Calculated properties

formula, symmetry, case, method, remark, result
Ge5Si(010) surface, P2_1/m, "H-passivated thin film, t = 6.0 Å", LDA, -, calculated VBM–CBM gap 1.22 eV
Rh2NiGa3, P4/mmm, -, MACE-MPA-0 (machine-learned potential), -, formation energy from the elements -0.58 eV atom⁻¹
scandium monosulphide(11-20) surface, P6_3/mmc, 9.0 Å thick layer, HSE06, doubtful: it includes the strain energy of another functional's geometry, γ_surf 1.13 J m-2
calcium dioxide, C2/c, -, DD-r2SCANH, -, calculated largest eigenvalue gap in the neighborhood of the Fermi level 7.148 eV; calculated ε(lowest unoccupied) − ε(highest occupied) 7.148 eV
Rh4NiIn5, P4/mmm, -, SevenNet-l3i5 (machine-learned potential), -, formation energy from the elements -0.38 eV atom⁻¹
Cd2Si2PAs3, C2, "S substituting for P, 1/4 substitution", r2SCAN, -, lattice parameter a 12.41 Å; b-axis lattice constant 5.853 Å; cell parameter along the c axis 5.882 Å; mean distance between the dopant and its 4 nearest neighbours 2.513 Å; relative variation of the volume per atom 0.779 %
Sc2AlN3, Pmmn, "In substituting for Sc (site 2 of 2), 1 in 16", r2SCAN+rVV10+SOC, -, substitutional energy 4.86 eV
TaRu, P4/mmm, -, r2SCAN, -, density of states N(E) averaged over approximately E_F ± 0.4 eV 0.915 states/eV per atom